GGA-PBEsol run on BaCu2GeS4 [No. 152] finished: enthalpy of formation = -0.86 eV atom⁻¹
r²SCAN0 run on ScCl3 [No. 148] finished: enthalpy of formation = -2.52 eV atom⁻¹ [measured: formation enthalpy = -925.1 kJ/mol (298 K)]